Calculated properties

We ran TASK on SrPbH2O2ClBr (P3m1) (1 + 1 superlattice) and found that its mean electron effective mass is 0.76 electron masses.

When FeNiPd3Au (Pmmm) (1 + 1 superlattice) is calculated with DFT (PBEsol), the mean distance from Ni to its 12 nearest neighbours is 2.679 Å.

When MnPtS₄ (No. 12) is calculated with HSE03, the calculated band gap is 0.00 eV.

When RhPtAg (No. 10) (1 + 1 superlattice) is calculated with r2SCAN meta-GGA, the elastic Debye temperature is 295.2 K.